HF$_{2}$⁻-induced Ge-H bond rupture in the Ge(SiH$_{3}$)$_{3}$-H cluster of SiGe, with NH$_{4}$⁺, in water, 3 further explicit waters, etchant at 1 mol/L, its parts already together, direct path with no adduct / ωB97M-V/C-PCM//B3LYP-D4 (remark: this method missed its lab check) / Gibbs free energy of the reactant complex relative to the separated reactants at 25 °C: 36.9 kJ mol⁻¹ / Gibbs energy of the transition state relative to the separated reactants (2 Ge-F bonds form, Ge-H breaks and H transfer, 25 °C): 143.8 kJ/mol / G$_{rel}$ of the product complex (25 °C, reference: infinitely separated reactants): 28.3 kJ mol⁻¹